DFT results

Formula, Symmetry, Method, Result
Na3Ba(O2)4, I4/mmm, HSE06 hybrid DFT, theoretical band gap 0.0 eV
ScNbSnC, P-6m2, r2SCAN meta-GGA, states at the Fermi level 0.47 per eV per atom
NbPd12Cu3, No. 123, r2SCAN meta-GGA, unscreened plasma energy of free electrons 3.60 eV; least unscreened plasma energy over polarisations 2.61 eV; lowest plasmon 8.16 eV; plasmonic quality −ε1/ε2 at 633 nm 0.62; sunlight absorbed by an opaque piece 31 %; daylight through a 10 nm film 22 %
Sr2Ni3CuSb4, No. 115, r2SCAN meta-GGA, interband ε2 (0.5 eV) 53; interband ε2 (0.75 eV) 37; interband ε2 (1 eV) 24; interband ε2 (1.25 eV) 14; interband ε2 (1.5 eV) 11; interband ε2 (2 eV) 6.1
Cs3CeF6, No. 225, HSE06 hybrid DFT, sizes of the largest moments within atomic spheres (Ce) 0.93 μB
Rb2EuMgSb2, No. 115, r2SCAN+rVV10, field gradient Vzz (Rb) -0.98 ×10²¹ V/m²; field gradient's asymmetry (Rb) 0.09; quadrupole coupling size (Rb) 3.17 MHz; highest NQR line (Rb) 1.59 MHz; field gradient Vzz (Eu) 2.78 ×10²¹ V/m²; field gradient's asymmetry (Eu) 0.00
Rb2Sc2NpSe6, No. 12, r2SCAN+rVV10, mean Bader basin volume (Rb) 28.8 Å³; mean Bader basin volume (Sc) 10.9 Å³; mean Bader basin volume (Np) 20.0 Å³; mean Bader basin volume (Se) 36.9 Å³
C15H16O4S, No. 2, r2SCAN+rVV10 shifted to the HSE06 gap, refractive index at 589 nm (at 54° from b) 1.59; refractive index at 589 nm (at 35° from a) 1.86; refractive index at 589 nm (at 21° from c) 1.89
SrAuAl2, Cmcm, r2SCAN meta-GGA, plasma frequency 3.39 eV; rms Fermi velocity 4.25 ×10⁵ m/s; resistivity times mean free path 19.9 ×10⁻¹⁶ Ω m²; lowest plasma frequency 2.37 eV; highest plasma frequency 4.50 eV; resistivity times mean free path along best axis 11.9 ×10⁻¹⁶ Ω m²
LiAgHgI4, I-4, r2SCAN shifted to the HSE06 gap + SOC, refractive index at 589 nm (across c) 2.33; refractive index at 589 nm (along c) 2.35
La2Ir2Te, P63/mmc, r2SCAN+rVV10, interband ε2 (3 eV) 18; interband ε2 (5 eV) 8.1
SrAu2SnS4, No. 23, r2SCAN + SOC, valence spin splitting 19 meV; valence spin splitting coefficient α 0.20 eV Å; conduction spin splitting 7 meV; conduction spin splitting coefficient α 0.27 eV Å
cryolite-type sodium yttrium chloride, -, r2SCAN+rVV10, shear modulus 11.9 GPa; Young's modulus 30.7 GPa; Poisson ratio 0.29; density 2.53 g/cm³; hydrostatic bulk modulus 24.4 GPa; universal anisotropy index 0.42
LaPt3B, No. 74, r2SCAN meta-GGA, absorption of a small sphere in water (400 to 700 nm) 15 μm²/μm³; absorption of a small sphere in water (700 to 1350 nm) 5.2 μm²/μm³
Zr2TiAgO, No. 123, r2SCAN meta-GGA, mean Bader charge (Zr) 1.23 e; mean Bader charge (Ti) 0.89 e; mean Bader charge (Ag) -1.75 e; mean Bader charge (O) -1.59 e
Rb2AgYbCl6, Fm-3m, r2SCAN+rVV10, field gradient Vzz (Cl) 6.50 ×10²¹ V/m²; field gradient's asymmetry (Cl) 0.07; quadrupole coupling size (Cl) 12.8 MHz; highest NQR line (Cl) 6.42 MHz